{"formula": "MgO4Zn3", "sg": "C2/m, #12", "case": "(100) slab, 11.0 Å slab", "xc": "mTASK", "E_vac − E_CBM [eV]": 2.28}
{"formula": "KVCl6", "sg": "F-43m", "case": "(110) surface, 17.0 Å film", "xc": "r2SCAN", "E_vac − E_CBM [eV]": 6.57}